Computed values

Crystal	Case	Method	Remark	C_Q (e²qQ/h) of ¹⁷O [MHz]
a-InGaZnO4 model prepared by cooling at 3 K/ps	O atom (bonded to 2 In, 1 Ga and 1 Zn at 1.85 to 2.19 Å), sample 8, generated by quenching, no defect introduced	LAK on r2SCAN geometries	such values missed their lab check; a learned potential made the glass	2.13